Calculations on RbAg2AuSe2 (Pnnm) with r2SCAN+rVV10 yield a mean Bader basin volume (Rb) of 27.1 Å³, a mean Bader basin volume (Ag) of 22.7 Å³, a mean Bader basin volume (Au) of 27.8 Å³ and a mean Bader basin volume (Se) of 30.1 Å³.

With r2SCAN+U+rVV10, we obtain for CrBrCl2 (C2/m) a mean Bader basin volume (Cr) of 9.4 Å³, a mean Bader basin volume (Br) of 31.9 Å³ and a mean Bader basin volume (Cl) of 26.8 Å³.

With r2SCAN, we obtain for V3CoRu2 (P4/mmm) a mean Bader basin volume (V) of 9.6 Å³, a mean Bader basin volume (Co) of 13.6 Å³ and a mean Bader basin volume (Ru) of 17.6 Å³.

Calculations on MgTaRu2 (Fm-3m) with r2SCAN yield a mean Bader basin volume (Mg) of 4.8 Å³, a mean Bader basin volume (Ta) of 14.0 Å³ and a mean Bader basin volume (Ru) of 20.7 Å³.

Calculations on C16H13N3O5 (P21) with r2SCAN+rVV10 yield a mean Bader basin volume (C) of 9.8 Å³, a mean Bader basin volume (H) of 6.0 Å³, a mean Bader basin volume (O) of 16.2 Å³ and a mean Bader basin volume (N) of 8.0 Å³.

Calculations on Sc2AlB6 (Pbam) with r2SCAN yield a mean Bader basin volume (Sc) of 9.4 Å³, a mean Bader basin volume (Al) of 4.4 Å³ and a mean Bader basin volume (B) of 10.4 Å³.

With r2SCAN, we obtain for Ti3Bi2 (R-3m) a mean Bader basin volume (Ti) of 14.1 Å³ and a mean Bader basin volume (Bi) of 32.7 Å³.

With r2SCAN+U, we obtain for SrFe(PO4)F2 (P21/c) a mean Bader basin volume (Sr) of 16.9 Å³, a mean Bader basin volume (Fe) of 7.3 Å³, a mean Bader basin volume (P) of 2.7 Å³, a mean Bader basin volume (O) of 14.3 Å³ and a mean Bader basin volume (F) of 12.6 Å³.

With r2SCAN, we obtain for perovskite BiInO3 (Pna21) a mean Bader basin volume (Bi) of 18.5 Å³, a mean Bader basin volume (In) of 11.8 Å³ and a mean Bader basin volume (O) of 13.5 Å³.

Calculations on HfPd4Zn3 (Pmma) with r2SCAN yield a mean Bader basin volume (Hf) of 12.6 Å³, a mean Bader basin volume (Pd) of 17.8 Å³ and a mean Bader basin volume (Zn) of 12.1 Å³.

With r2SCAN, we obtain for RbIr(PO4)2 (R-3) a mean Bader basin volume (Rb) of 28.0 Å³, a mean Bader basin volume (Ir) of 11.0 Å³, a mean Bader basin volume (P) of 2.9 Å³ and a mean Bader basin volume (O) of 15.4 Å³.

With r2SCAN, we obtain for CaLaPt5Ge2 (P4/mmm) a mean Bader basin volume (Ca) of 13.3 Å³, a mean Bader basin volume (La) of 17.3 Å³, a mean Bader basin volume (Pt) of 21.2 Å³ and a mean Bader basin volume (Ge) of 16.1 Å³.

With r2SCAN+rVV10, we obtain for beta-TlInS2 a mean Bader basin volume (Tl) of 30.0 Å³, a mean Bader basin volume (In) of 18.3 Å³ and a mean Bader basin volume (S) of 29.8 Å³.

With r2SCAN, we obtain for MgTiPt2Sb2 (I-42d) a mean Bader basin volume (Mg) of 6.0 Å³, a mean Bader basin volume (Ti) of 10.9 Å³, a mean Bader basin volume (Pt) of 27.0 Å³ and a mean Bader basin volume (Sb) of 25.4 Å³.

Calculations on C28H12F4N4O2S2 (P-1) with r2SCAN+rVV10 yield a mean Bader basin volume (C) of 9.0 Å³, a mean Bader basin volume (H) of 6.3 Å³, a mean Bader basin volume (O) of 14.3 Å³, a mean Bader basin volume (N) of 22.4 Å³, a mean Bader basin volume (S) of 24.1 Å³ and a mean Bader basin volume (F) of 14.4 Å³.

With r2SCAN, we obtain for Sr3Pd8Au (R-3m) a mean Bader basin volume (Sr) of 17.8 Å³, a mean Bader basin volume (Pd) of 19.9 Å³ and a mean Bader basin volume (Au) of 23.0 Å³.

With r2SCAN, we obtain for SrMoO4 (P21/c) a mean Bader basin volume (Sr) of 16.8 Å³, a mean Bader basin volume (Mo) of 10.9 Å³ and a mean Bader basin volume (O) of 16.4 Å³.

With r2SCAN, we obtain for CaLaAlO4 (I4mm) a mean Bader basin volume (Ca) of 11.6 Å³, a mean Bader basin volume (La) of 17.2 Å³, a mean Bader basin volume (Al) of 3.1 Å³ and a mean Bader basin volume (O) of 13.2 Å³.

Calculations on BaIn2P2 (P63/mmc) with r2SCAN+rVV10 yield a mean Bader basin volume (Ba) of 26.5 Å³, a mean Bader basin volume (In) of 25.7 Å³ and a mean Bader basin volume (P) of 30.4 Å³.

With r2SCAN, we obtain for Sr3Zn2Al7 (R-3m) a mean Bader basin volume (Sr) of 19.3 Å³, a mean Bader basin volume (Zn) of 22.4 Å³ and a mean Bader basin volume (Al) of 22.1 Å³.

Calculations on Y4BiSe3 (Cmmm) with r2SCAN+rVV10 yield a mean Bader basin volume (Y) of 16.5 Å³, a mean Bader basin volume (Bi) of 40.8 Å³ and a mean Bader basin volume (Se) of 32.4 Å³.

With r2SCAN+rVV10, we obtain for C12H12Cl4N2O4 (C2/c) a mean Bader basin volume (C) of 7.4 Å³, a mean Bader basin volume (H) of 5.9 Å³, a mean Bader basin volume (O) of 15.6 Å³, a mean Bader basin volume (N) of 10.7 Å³ and a mean Bader basin volume (Cl) of 28.4 Å³.

Calculations on Ag3Au6Ga (P21/m) with r2SCAN yield a mean Bader basin volume (Ag) of 15.9 Å³, a mean Bader basin volume (Au) of 18.9 Å³ and a mean Bader basin volume (Ga) of 12.3 Å³.

Calculations on Sc2MgAu (P4/mmm) with r2SCAN yield a mean Bader basin volume (Sc) of 13.3 Å³, a mean Bader basin volume (Mg) of 9.3 Å³ and a mean Bader basin volume (Au) of 38.9 Å³.

Calculations on Cr4SnSe8 (F-43m) with r2SCAN yield a mean Bader basin volume (Cr) of 10.9 Å³, a mean Bader basin volume (Sn) of 22.5 Å³ and a mean Bader basin volume (Se) of 29.8 Å³.

With r2SCAN, we obtain for Mg15Sn (P-6m2) a mean Bader basin volume (Mg) of 16.0 Å³ and a mean Bader basin volume (Sn) of 53.6 Å³.

Calculations on Zn3Al5 (P4/mmm) with r2SCAN yield a mean Bader basin volume (Zn) of 15.4 Å³ and a mean Bader basin volume (Al) of 15.4 Å³.

With r2SCAN, we obtain for Mg3Cu8In (R3m) a mean Bader basin volume (Mg) of 6.1 Å³, a mean Bader basin volume (Cu) of 16.4 Å³ and a mean Bader basin volume (In) of 20.4 Å³.

With r2SCAN, we obtain for WCrFeAl (F-43m) a mean Bader basin volume (W) of 17.9 Å³, a mean Bader basin volume (Cr) of 12.6 Å³, a mean Bader basin volume (Fe) of 14.5 Å³ and a mean Bader basin volume (Al) of 7.1 Å³.

Calculations on Sr2NiAuSn4 (Amm2) with r2SCAN yield a mean Bader basin volume (Sr) of 20.3 Å³, a mean Bader basin volume (Ni) of 18.1 Å³, a mean Bader basin volume (Au) of 28.9 Å³ and a mean Bader basin volume (Sn) of 29.9 Å³.

Calculations on TaWS4 (Amm2) with r2SCAN+rVV10 yield a mean Bader basin volume (Ta) of 12.1 Å³, a mean Bader basin volume (W) of 13.3 Å³ and a mean Bader basin volume (S) of 22.1 Å³.

With r2SCAN, we obtain for Y4PtPS2 (P2/m) a mean Bader basin volume (Y) of 15.1 Å³, a mean Bader basin volume (Pt) of 33.1 Å³, a mean Bader basin volume (P) of 30.4 Å³ and a mean Bader basin volume (S) of 28.2 Å³.